First-principles data

Task: estimate the MACE-MPA-0+D3(BJ) (machine-learned potential) result for a neutral O monovacancy (V_O) (site 5 of 5) in O2Si (space group C2, #5) (O-rich limit, 24-atom supercell).
Answer: formation energy 5.71 eV

Q: What does DFT-PBEsol give for a neutral O vacancy (next to 1 Si) in sillimanite (Al2SiO5) (space group Pnma) (32-atom cell, from the pure elements)?
A: The formation energy is 6.26 eV.

Task: estimate the DFT-PBE result for a neutral H interstitial in calcite-type FeBO3 (space group R-3c) (40-atom cell, from the pure elements).
Answer: formation energy 0.01 eV

Task: estimate the DFT-r2SCAN result for a neutral Bi-on-Sb antisite defect (Bi_Sb) (site 3 of 3) in BiSb7 (space group R3m, #160) (Sb-rich limit, 32-atom supercell).
Answer: formation energy 0.01 eV

Task: estimate the DFT-PBEsol result for a neutral N interstitial in Re2N (space group P63/mmc) (24-atom cell, N-rich).
Answer: formation energy 2.59 eV

Task: estimate the DFT (LDA) result for a neutral O interstitial in NaMgF3 (space group Pnma) (40-atom cell, from the pure elements) (remark: doubtful: it includes the strain energy of another functional's geometry).
Answer: formation energy 2.76 eV

Q: What does SCAN give for a neutral Ge-on-Te antisite in alpha-GeTe (space group R3m) (under +1.6% of biaxial strain in the (0001) plane, 32-atom cell, Ge-rich) (remark: doubtful: it includes the strain energy of another functional's geometry)?
A: The formation energy is 1.44 eV.

Q: What does PET-OMat-S (machine-learned potential) give for a neutral Al-on-Ru antisite defect (Al_Ru) in B2 AlRu (Ru-rich limit, 32-atom supercell)?
A: The formation energy is 1.35 eV.

Q: What does PET-OMat-S (machine-learned potential) give for a neutral Ti monovacancy (V_Ti) (site 2 of 2) in ordered TiSi0.75Ge0.25 (space group P2/m, #10) (32-atom cell, μ_i = μ_i(pure element))?
A: The formation energy is 1.76 eV.

Task: estimate the DFT-PBE result for a neutral Si monovacancy (V_Si) (site 3 of 4) in ordered W0.75Mo0.25Si2 (space group P2/m, #10) (24-atom cell, μ_i = μ_i(pure element)) (remark: doubtful: it includes the strain energy of another functional's geometry).
Answer: formation energy 2.55 eV

Q: What does PBE+D3 give for a neutral Li monovacancy (V_Li) in GaLiS2 (space group R3m, #160) (28-atom cell, μ_i = μ_i(pure element)) (remark: doubtful: it includes the strain energy of another functional's geometry)?
A: The formation energy is 3.54 eV.

Q: What does r²SCAN+rVV10 give for a neutral Ni monovacancy (V_Ni) in CoNi2S4 (space group I4_1/amd, #141) (28-atom cell, μ_i = μ_i(pure element)) (remark: doubtful: it includes the strain energy of another functional's geometry)?
A: The formation energy is 2.59 eV.

Q: What does DFT-r2SCAN give for a neutral Al-on-As antisite (4-fold site) in AlB3P2As2 (space group R3m) (32-atom cell, from the pure elements) (remark: doubtful: it includes the strain energy of another functional's geometry)?
A: The formation energy is 1.97 eV.

Q: What does DFT-PBE give for a neutral H interstitial defect (H_i) in B2Mo3 (space group P4/mbm, #127) (B-rich limit, 30-atom supercell)?
A: The formation energy is 0.94 eV.

Task: estimate the SevenNet-0 (machine-learned potential) result for a neutral H interstitial in spinel CdIn2O4 (space group Fd-3m) (28-atom cell, from the pure elements).
Answer: formation energy 0.21 eV

Q: What does DFT-PBEsol give for a neutral In monovacancy (V_In) (site 3 of 5) in GaIn5P6 (space group P3m1, #156) (36-atom cell, μ_i = μ_i(pure element))?
A: The formation energy is 4.08 eV.

Q: What does SevenNet-l3i5 (machine-learned potential) give for a neutral N monovacancy (V_N) (next to 3 Ga and 3 Sc) in ordered Sc0.5Ga0.5N (space group Imma, #74) (32-atom cell, μ_i = μ_i(pure element))?
A: The formation energy is 2.19 eV.

Task: estimate the DFT-PBEsol result for a neutral Ag monovacancy (V_Ag) in γ-CuTi-type AgZr (Zr-rich limit, 32-atom supercell).
Answer: formation energy 1.14 eV

Q: What does DFT-PBEsol give for a neutral C interstitial in WMoN2 (space group P3m1) (32-atom cell, from the pure elements)?
A: The formation energy is 7.45 eV.

Task: estimate the PET-OMat-S (machine-learned potential) result for a neutral P-on-Al antisite defect (P_Al) in ordered Ga0.5Al0.5P (space group R3m, #160) (28-atom cell, μ_i = μ_i(pure element)).
Answer: formation energy 3.00 eV

Task: estimate the DFT (LDA) result for a neutral Ge-on-Si antisite defect (Ge_Si) in ordered Ge1.5Si1.5N4 (space group P-6, #174) (28-atom cell, μ_i = μ_i(pure element)) (remark: doubtful: it includes the strain energy of another functional's geometry).
Answer: formation energy 2.61 eV

Task: estimate the PET-OMat-S (machine-learned potential) result for a neutral H interstitial defect (H_i) in Al6TiW (space group C2/m, #12) (24-atom cell, μ_i = μ_i(pure element)).
Answer: formation energy 0.51 eV

Task: estimate the DFT-r2SCAN result for neutral interstitial Sn (Sn_i) in AsBr2RbSn2 (space group P-6m2, #187) (24-atom cell, μ_i = μ_i(pure element)) (remark: doubtful).
Answer: formation energy 0.78 eV

Task: estimate the PET-OMAD-S (machine-learned potential) result for a neutral Pd monovacancy (V_Pd) in Bi2Pd3S2 (space group R-3m, #166) (28-atom cell, μ_i = μ_i(pure element)).
Answer: formation energy 0.27 eV